optB88-vdW//r²SCAN+rVV10 gives the reaction MoCp2H2 → C10H11Mo* + H* (by C-H scission; MoCp2H2 = bis(cyclopentadienyl)dihydridomolybdenum) at a full inhibitor layer of butanethiol (bound by BuSH → C4H9S* + ½ H2; 5.9 per nm²), less one molecule per cell, on bare molybdenum(110) (1.54 nm² cell) (remark: not checked against measurements; the inhibitors move aside, over an unknown barrier) a reaction energy (from the separated reactants to the adsorbed products) of 0.58 eV.